| compound | space group | system | functional | remark | formation energy [eV] |
|---|---|---|---|---|---|
| monoclinic La4Sb3O4 | C2 | neutral vacancy on the La sublattice (site 3 of 3), pure-element reservoirs, 33-atom supercell | r2SCAN meta-GGA | doubtful: it includes the strain energy of another functional's geometry | 6.96 |
| rhombohedral Ti3Ta2Al2C3 | R-3m | neutral Al antisite on the Ti site (6-fold site), pure-element reservoirs, 40-atom supercell | HSE06 hybrid DFT | doubtful: it includes the strain energy of another functional's geometry | 3.00 |
| SrCaTe4 | P4/nbm | neutral Sr vacancy, 24-atom cell, from the pure elements | MS0 | - | 4.54 |
| monoclinic TaWMo2N4 | C2 | neutral W antisite on the Mo site (site 1 of 2), pure-element reservoirs, 24-atom supercell | r2SCAN meta-GGA | - | 0.49 |
| trigonal YScPd | P31m | neutral vacancy on the Sc sublattice, pure-element reservoirs, 27-atom supercell | DFT (PBEsol) | - | 1.64 |
| orthorhombic Tl2PdClBr3 | Amm2 | neutral vacancy on the Br sublattice (site 2 of 2), pure-element reservoirs, 28-atom supercell | SCAN | doubtful: it includes the strain energy of another functional's geometry | 2.14 |
| cubic TiCr2Mn | F-43m | neutral vacancy on the Ti sublattice, pure-element reservoirs, 32-atom supercell | AM05 | doubtful: it includes the strain energy of another functional's geometry | 3.91 |
| HfPtGe | Pnma | neutral Ge vacancy, 24-atom cell, from the pure elements | DFT (PBEsol) | - | 2.36 |